Calculations on the band of the bend of GeH bonded to three Si (2 modes per cell) at the reacting site after the step O-H* + SiMe3(NMe2) → O-SiMe3* + HNMe2 on Si₀.₅Ge₀.₅(100), with OH on each dimer's Si and H on its Ge, on alternate sides of the row (1.2 nm² cell) with r2SCAN+rVV10 (remark: not checked against measurements; one random arrangement of the alloy; the product may have lower forms) yield an integrated IR absorption intensity per cell, polarised along the surface normal of 1.1 km/mol.

Calculations on the band of the O-H stretch of weakly hydrogen-bonded OH bonded to Al and Si (one mode per cell) at the reacting site before the step Al-O-H* + Hf(NMe2)4 → Al-O-Hf(NMe2)3* + HNMe2 (earlier: AlMe3 monomer binds at O-H and loses Me as CH4, then H2O replaces the grafted group's Me with OH, releasing CH4 (twice)) on α-cristobalite SiO2(101) with 4.9 single silanols per nm² (1.6 nm² cell) with rev-vdW-DF2 (remark: not checked against measurements) yield an integrated IR absorption intensity per cell, polarised along the surface normal of 0.8 km/mol.